Within r²SCAN, H interstitial defect in amorphous InGaZnO4 (168-atom cell, configuration 6) (remark: a learned potential made the glass; the activation energy is too high, to judge by measurements) is found to have an effective long-range hopping barrier with the deepest site as energy zero, charge +1 of 1.43 eV. oxygen vacancy in 2:1:3 amorphous In-Ga-Zn oxide (In:Ga:Zn cation ratio) (162-atom cell, configuration 5) was studied in HSE06 (relaxed in HSE06) (remark: a learned potential made the glass; not checked against measurements), where its effective long-range hopping barrier with the deepest site as energy zero, charge +2 equals 1.39 eV. Within DD-PBE0, an O vacancy in amorphous In-Ga oxide (In:Ga = 1:2) (180-atom sample no. 1) (remark: a learned potential made the glass; not checked against measurements; a lower path may be missing) is found to have an effective long-range hopping barrier with the deepest site as energy zero, charge +2 of 1.49 eV. interstitial H in amorphous In-Ga-Zn oxide (In:Ga:Zn = 5:1:3) (168-atom sample no. 5) was studied in DD-PBE0 (remark: a learned potential made the glass; the activation energy is too high, to judge by measurements), where its effective long-range hopping barrier with the deepest site as energy zero, charge +1 equals 1.68 eV.